Calculated properties

PbMn4Se2Te3 [I-4m2, no. 119] (on the lattice of PbCd4Se2Te3) was studied in HSE06 hybrid DFT, where its maximum spin magnetic moment on a single atom equals 4.582 μB.

Within SevenNet-0 (machine-learned potential), AuNdO2 [R-3m, no. 166] is found to have an E_form of -1.70 eV/atom.

V2Pd3 [I4/mmm, no. 139] (-1.5% uniaxial strain along [110]) was studied in r2SCAN meta-GGA, where its DOS near EF (about ±0.2 eV) equals 0.967 states/eV per atom, its energy relative to the unstrained structure equals 1.211 meV atom⁻¹ and its stress along the uniaxial loading direction (positive for tension) equals -1.639 GPa.

Within sX-LDA, Ba4AgAuO6 [Cmcm] is found to have a computed minimum vertical band gap of 2.926 eV.

Within DFT-LDA, GaAlP2 [P3m1, no. 156] (-1% biaxial strain in the (0001) plane) is found to have a hole effective mass (harmonic mean over directions) of 0.320 mₑ, an energy relative to the unstrained structure of 2.679 meV atom⁻¹ and a mean biaxial stress (tension positive) of -2.097 GPa.

MnNi7 [Im-3m, no. 229] (on the lattice of MnFe7) was studied in AM05, where its DOS near EF (about ±0.2 eV) equals 1.546 states/eV per atom, its spin polarization around the Fermi energy equals -49.69 % and its maximum spin magnetic moment on a single atom equals 3.259 μB.

Within HSE06 hybrid DFT, BaPb2GaO4F [I4/mcm, no. 140] is found to have an atomic volume of 15.6 Å³/atom.

Within GGA-PBEsol, ZrSi5N8 [I-4] is found to have an E_form of -1.12 eV/atom.

Ag2Al3 [I4/mmm, no. 139] was studied in SCAN+rVV10, where its DOS near EF (about ±0.2 eV) equals 0.221 states/eV per atom.

Cu2GeS3 (copper germanium sulfide) [Imm2, no. 44] (at 10 GPa) was studied in PBEsol+D3(BJ), where its DOS near EF (about ±0.2 eV) equals 0.050 states/eV per atom.

Ti3Sn [Pm-3m, no. 221] (+0.8% biaxial strain in the (001) plane) was studied in r2SCAN+SOC (remark: doubtful: the average over energy may be far from the value at the Fermi level itself, and can even change the other way), where its DOS near EF (about ±0.2 eV) equals 1.224 states/eV per atom.

Within HSE06 hybrid DFT, WIr7 [Fm-3m, no. 225] (remark: doubtful: it includes the strain energy of another functional's geometry) is found to have an E_form of -0.17 eV/atom.